Crystal & Space group & Method & Lowest optical phonon at the zone centre (negative if imaginary) [cm⁻¹] \\
\hline
CdZnSeTe & I212121 & r²SCAN & 46.05 \\